compound; symmetry; system; method; remark; resonance frequency for phonon scattering [THz]
3C-SiC; F-43m; I on C's site, charge +3; PBEsol (partly with r²SCAN force constants) + T-matrix; "not checked against measurements; the defect's scattering is probably a little low; a weak resonance can come from the cell's size; from a small supercell, whose images affect the defect strongly"; 3.7